Computed values

When Rh on Ti's site in amorphous Ti42C17N41 (mean over sites) is calculated with RPBE on r²SCAN geometries (remark: not checked against measurements; a learned potential made the glass; only 1 site gave a value; sites were chosen for an easy hop of the host's atom), the E_bind to an adjacent Ti vacancy (> 0 for attraction) is 0.54 eV and the vacancy-hop activation energy relative to Ti self-diffusion (migration barrier difference minus binding energy) is -0.63 eV.
We ran binary-encounter-Bethe (BEB) theory on G0W0 levels//ωB97X-D3(BJ) on gaseous Ni(C2H4)(CO)3 (name: tricarbonyl(ethylene)nickel) (remark: not checked against measurements) and found that its peak total electron-impact ionisation cross-section is 18.5 Å² and its electron energy at which the ionization cross section peaks is 96 eV.